amorphous SiO₂ surface with OSiMe3 and OH coverages of 2.1 and 2.1 nm⁻², respectively, etch step (*O)3Si(OSi(CH3)3) + H2O(g) → (*O)3Si(OH) + Si(CH3)3(OH)(g) (H2O replacing OSi(CH3)3), Si site, reactant r(Si-O) = 1.59, 1.61, 1.65, 1.65 Å, rupture of the 1.59 Å bond, A_cell = 1.45 nm²
functional: HSE06-D3(BJ)//r²SCAN+rVV10
remark: not checked against measurements; one patch of a glass that a learned potential made; one site of one small amorphous model
adsorption energy E_ads before reaction (negative = exothermic): -0.31 eV
ΔE_rxn with reactants and products at infinite separation: 0.36 eV
final-state energy relative to the separated reactants (products still adsorbed): -0.20 eV
E_des of the gaseous product: 0.56 eV

Si(100)-2×1 surface with one NH₂ and one H per dimer and all NH₂ groups aligned on one side of the row, reaction N-H* + SiH2(NEt2)2 → N-SiH2(NEt2)* + HNEt2 (first ligand exchange), 1.18 nm² surface cell
functional: rev-vdW-DF2//r²SCAN+rVV10
remark: not checked against measurements
adsorption energy E_ads of the reactant (negative = exothermic): -0.67 eV
reaction energy with reactants and products at infinite separation: 0.19 eV
reaction energy from separated reactants to separated products at the most favorable site found: -0.48 eV

H-passivated AlN(0001) (2×2) surface with N adatoms, reaction GaCl3(g) + H* → GaCl2* + HCl(g) (exchange with a surface group; the molecule's Cl atom bonds to the surface group's H atom, and the rest of the molecule stays on the surface) at a surface N adatom, surface cell area 1.00 nm²
functional: HSE06-D3(BJ)//r²SCAN+rVV10
remark: not checked against measurements
E_ads before reaction (negative = bound): -2.03 eV
energy of the separated products relative to the separated reactants: 0.02 eV

Ge(111) with one H bonded to every outermost Ge atom, etch step (*Ge)3GeCl + HF(g) → (*Ge)2GeClF + *GeH (HF breaking the Ge-Ge back bond), surface unit cell of 1.25 nm²
functional: HSE06-D3(BJ)//r²SCAN+rVV10
remark: not checked against measurements
E_ads before reaction (negative = bound): -0.28 eV
reaction energy from the separated reactants to the product: 0.73 eV

Ge(001)-(2×1):H surface, apart from the reacting sites, reaction SiH3CH3(g) → SiH2CH3* + H* (dissociative adsorption; SiH2CH3 goes to the Ge atom and H to the Sn atom) at the two atoms of one dimer (bare Ge and bare Sn), surface cell area 2.56 nm²
functional: HSE06-D3(BJ)//r²SCAN+rVV10
remark: not checked against measurements
E_ads before reaction (negative = bound): -0.62 eV
reaction energy relative to the separated reactants: -1.53 eV

β-Si₃N₄(101̄0) (NH₂: 4.5 nm⁻², NH: 4.5 nm⁻²), etch step (*N)3SiF + HF(g) → (*N)2SiF2 + *NH (HF breaking the Si-N back bond, with a neighbouring group of the surface as the proton's relay), 1.32 nm² supercell
functional: HSE06-D3(BJ)//r²SCAN+rVV10
remark: not checked against measurements
adsorption energy E_ads before reaction (negative = exothermic): -0.91 eV
reaction energy from separated reactants to product: -0.25 eV
E(product) − E(separated reactants) at the best site found: -0.49 eV

(110)-oriented CuCl surface, ligand transfer Cl* + Al(CH3)3 → CH3* + AlCl(CH3)2, which hands CH3 to a top Cu atom (originally bonded to 3 Cl), surface unit cell of 1.60 nm²
functional: r²SCAN+rVV10
remark: not checked against measurements; the whole slab distorted, so it may not be the real surface
E_ads before reaction (negative = bound): -0.77 eV
E_rxn for the most stable form of the surface found, isolated reactants to isolated products: -0.15 eV

clean InP(110) surface, reaction SiH4(g) → SiH3* + H* (dissociative adsorption; SiH3 goes to the P atom and H to the In atom) at two top atoms that face each other across a trough (bare In and bare P), 1.47 nm² surface cell
functional: RPBE//r²SCAN+rVV10
remark: not checked against measurements
adsorption energy E_ads of the reactant (negative = exothermic): 0.10 eV
reaction energy relative to the separated reactants: 0.25 eV